Simulation summary

Ca<sub>9</sub>Nb<sub>2</sub>O<sub>9</sub> (space group I4/mmm, tetragonal) | r2SCAN | crystallographic density D<sub>x</sub>: 3.97 g/cm^3 | energy relative to competing phases: 93 meV atom⁻¹ | cohesive energy of the solid: 5.66 eV/atom | DOS at the Fermi level: 0.23 per eV per atom
ZnAl<sub>2</sub>GeAs<sub>4</sub> (space group P222<sub>1</sub>, orthorhombic) | HSE06 | computed smallest valence-to-conduction band separation at the same k-point: 1.32 eV | crystallographic density D<sub>x</sub>: 4.47 g/cm^3
Be<sub>2</sub>GaPN<sub>4</sub> (space group Pc, monoclinic), interstitial Na atom | r²SCAN, against HSE06's band edges | depth of the donor charge transition level from the CBM: 1.32 eV | deepest defect level measured from the nearest band edge: 1.32 eV | E<sub>A</sub> − E<sub>V</sub>: 5.21 eV
GdAg8In7Te12Se4 (space group P1) | r²SCAN+rVV10 | computed bandgap: 0.64 eV
TlIn4Al5F30 (space group P-1) | r²SCAN+rVV10 | heat of formation: -3.29 eV/atom
Ta<sub>2</sub>CTe<sub>2</sub> (space group P-3c1, trigonal) | rev-vdW-DF2 | average volume per atom: 20.3 Å³ per atom
Pd<sub>8</sub>InB (space group P-31m, trigonal) | r2SCAN | modulus of elasticity in shear: 46 GPa | tensile modulus: 128 GPa
Cu2BeSnTe4 (space group I-4) | the study of doping limits (r²SCAN, against HSE06's band edges) | upper limit of the Fermi level under n-type doping, measured down from the CBM: 0.28 eV | p-type pinning energy relative to the VBM: -0.15 eV | minimum of the electron and hole doping limits: -0.15 eV
Sc4TeS5 (space group C2/m), neutral Sc vacancy | r2SCAN | vacancy-induced change in total magnetic moment: 0.00 μB
Tl<sub>2</sub>Hf<sub>2</sub>O<sub>5</sub> (space group P-1, triclinic) | r2SCAN | crystallographic density D<sub>x</sub>: 9.47 g/cm^3 | energy relative to competing phases: 92 meV atom⁻¹ | cohesive energy of the solid: 6.14 eV/atom
Ta12Nb3Hg3N7 (space group P-31m), (0001) surface | r2SCAN | workfunction: 4.68 eV
W<sub>2</sub>ReSi<sub>6</sub> (space group C222, orthorhombic) | r2SCAN | average volume per atom: 13.3 Å³ per atom